Simulation summary

Arsenic on the selenium site (site 4 of 4) in monoclinic Mg3Pb4S3Se4 (space group Cm) (on 1 of 12 sublattice sites) was studied in PBEsol, where its substitution energy equals 1.75 eV.
Tin on the antimony site in tetragonal TiNb2Sb (space group P42/mmc) (on 1 of 8 sublattice sites) was studied in r2SCAN+rVV10, where its substitution energy equals 0.48 eV.
Selenium on the sulfur site (site 4 of 4) in monoclinic TaS4 (space group C2/c) (on 1 of 32 sublattice sites) was studied in HSE06+D3(BJ) (remark: doubtful: it includes the strain energy of another functional's geometry), where its substitution energy equals 0.33 eV.
Iodine on the chlorine site (site 2 of 3) in triclinic TiN3Cl3 (space group P-1) (on 1 of 12 sublattice sites) was studied in optB86b-vdW (remark: doubtful: it includes the strain energy of another functional's geometry), where its substitution energy equals 0.94 eV.
Silicon on the gallium site (4-fold site) in monoclinic Ga4AlN3P2 (space group C2) (on 1 of 12 sublattice sites) was studied in PET-OMat-S (machine-learned potential), where its substitution energy equals -0.37 eV.
Chlorine on the bromine site (site 2 of 2) in rhombohedral Tl2InBiBr6 (space group R3) (on 1 of 18 sublattice sites) was studied in r2SCAN+SOC, where its substitution energy equals -0.25 eV.
Within PBEsol, vanadium on the scandium site (site 3 of 3) in triclinic Sc5O2 (space group P-1) (on 1 of 20 sublattice sites) is found to have a substitution energy of 1.20 eV.
Within r2SCAN+D3(BJ), bismuth on the tellurium site in monoclinic Mo2ReS5Te (space group Cm) (on 1 of 4 sublattice sites) is found to have a substitution energy of -0.02 eV.
Within LDA, copper on the silver site in tetragonal AgHg2GaS4 (space group I-42m) (on 1 of 4 sublattice sites) (remark: doubtful: it includes the strain energy of another functional's geometry) is found to have a substitution energy of -0.26 eV.
Within PBEsol, platinum on the palladium site (next to 8 Zr) in tetragonal HfZr3Pd2 (space group P4mm) (on 1 of 8 sublattice sites) is found to have a substitution energy of -0.74 eV.
Within HSE06+D3(BJ), scandium on the zirconium site in orthorhombic ZrGeSSe3 (space group Cmc21) (on 1 of 6 sublattice sites) (remark: doubtful: it includes the strain energy of another functional's geometry) is found to have a substitution energy of 0.61 eV.
Beryllium on the silicon site in rutile-type SiO2 (on 1 of 16 sublattice sites) was studied in r2SCAN, where its substitution energy equals 5.68 eV.